First-principles data

HfCl3 (hafnium trichloride) in P63/mcm, no. 193 | DFT-LDA (remark: doubtful) | density of states within about 0.2 eV of the Fermi energy 0.379 states/eV per atom
MgW in Cmmm, +0.75% biaxial strain in the (001) plane | SCAN | density of states within about 0.2 eV of the Fermi energy 0.519 states/eV per atom | average electron speed at the Fermi level 5.252 10⁵ m/s | elastic strain energy 2.361 meV per atom | average in-plane stress (tensile positive) 3.083 GPa
PtMoTi2Si4 in Pm, no. 6, +2% biaxial strain in the (001) plane | WC (remark: doubtful: the average over energy may be far from the value at the Fermi level itself, and can even change the other way) | density of states within about 0.2 eV of the Fermi energy 0.649 states/eV per atom
cubic perovskite barium ruthenate in Pm-3m, no. 221 | DFT (PBEsol) | density of states within about 0.2 eV of the Fermi energy 0.595 states/eV per atom | near-E_F spin polarization 5.63 % | largest single-site spin moment (m_max) 1.112 Bohr magnetons
GaAgPtMg in F-43m, no. 216 | DFT (PBE) | density of states within about 0.2 eV of the Fermi energy 0.327 states/eV per atom | average electron speed at the Fermi level 9.992 10⁵ m/s
IrAgCo in Imm2, no. 44 | DFT (PBEsol) | density of states within about 0.2 eV of the Fermi energy 0.907 states/eV per atom | average electron speed at the Fermi level 3.106 10⁵ m/s | near-E_F spin polarization -6.67 % | largest single-site spin moment (m_max) 1.572 Bohr magnetons
ordered Si0.5Sn0.5 in R3m, no. 160 | SCAN | density of states within about 0.2 eV of the Fermi energy 0.116 states/eV per atom
ordered Ru2Hf0.5Zr0.5Si2 in P4/mmm, no. 123 | SCAN | density of states within about 0.2 eV of the Fermi energy 0.336 states/eV per atom